{"formula": "borophosphosilicate glass with three B and two P to 14 Si (modelled as Si28B6P4O75)", "case": "reaction B-O + HCl → B-Cl + H-O of one molecule with one B-O bond, at one 1.37 Å bond picked for a low transition state, with the attacked B bonded to 3 O, and the leaving O to 1 B and 1 Si at an angle of 118° to the bond, in the product", "xc": "r²SCAN+rVV10", "remark": "the glass is a bond-switching model; the attacked bond doesn't fully break", "B(attacked)–O(leaving) distance [angstrom]": 1.60, "distance from the molecule-derived Cl to the attacked B site [angstrom]": 1.88, "distance between the Cl of the molecule and the transferred H [angstrom]": 2.75, "O(leaving)–H(transferred) distance [angstrom]": 0.98}
{"formula": "borosilicate glass with a 4:15 molar ratio of boron to silicon (model composition Si30B8O72)", "case": "reaction B-O + H2O → B-OH + H-O of one molecule with one B-O bond, product structure for a typical bond of length 1.36 Å, where the B under attack has 3 O neighbors and the departing O has 1 B and 1 Si, at 150° to the bond", "xc": "r²SCAN+rVV10", "remark": "the glass is a bond-switching model", "B(attacked)–O(leaving) distance [angstrom]": 2.64, "distance from the molecule-derived O to the attacked B site [angstrom]": 1.37, "distance between the O of the molecule and the transferred H [angstrom]": 1.82, "O(leaving)–H(transferred) distance [angstrom]": 0.98}